Computed values

## GaNbF$_{6}$ in R$\bar{3}$, #148
DFT-PBEsol results
remark: doubtful
hole eff. mass (directional harmonic avg.): 0.945 m₀

## Si3GeS4Se4 in Imm2
rev-vdW-DF2 results
electron effective mass: 0.31 m₀

## NbPd2 in Immm
r2SCAN+SOC results
density of states within about 0.2 eV of the Fermi energy: 0.593 states/eV per atom
average electron speed at the Fermi level: 5.644 10⁵ m/s

## YLuPBiO8 in I-4m2
DFT (LDA) results
remark: doubtful
ε$_{∞}$ (isotropic average): 4.379
directionally averaged long-wavelength refractive index: 2.093

## MnFe2Pt in I4/mmm, on the lattice of MnFe2Ni
DFT-PBEsol results
remark: doubtful
mean nearest-neighbor separation: 2.443 Å
mean Pt-site bond distance (CN = 12): 2.471 Å

## AuScY in I4mm, #107
hybrid DFT (HSE06) results
volume per atom: 24.6 Å3/atom

## CuAg in P-6m2
EAM (force field) results
volume per atom: 14.9 Å3/atom

## Bi$_{4}$Mg$_{5}$Ca in P$\bar{3}$m1, #164
PBE0 results
calculated band-gap energy: 1.11 eV

## BaAgAs in P$\bar{6}$m2, #187
DFT-PBEsol results
mass density: 6.604 g/cm³
mean nearest-neighbor separation: 2.895 Å
lattice parameter a: 4.524 Å
lattice parameter c: 4.540 Å
mean Ag-site bond distance (CN = 3): 2.612 Å

## CaLaZnIn in F-43m
DFT (r2SCAN) results
intrinsic resistivity at 300 K: 30.1 μΩ-cm

## InSc$_{7}$ in Fm$\bar{3}$m, #225
DFT-PBEsol results
formation energy per atom: -0.11 eV per atom

## SnCeO$_{4}$ in P4/mmm, #123, (001)-plane biaxial strain: -1.5%
DFT-PBEsol results
minimum optical phonon frequency ω$_{min}$ at the Γ point (imaginary modes negative): -250.7 cm-1